| Compound | Space group | System | Functional | Cell volume per atom [Å3/atom] |
|---|---|---|---|---|
| SnPt2Rh | P4/mmm | -1.2% uniaxial strain along [110] | PBEsol | 16 |